First-principles data

orthorhombic zinc silicon nitride, 300 K; DFT-r2SCAN; frequency at 50% cumulative lattice thermal conductivity 69 1/cm; frequency at 90% cumulative lattice thermal conductivity 116 1/cm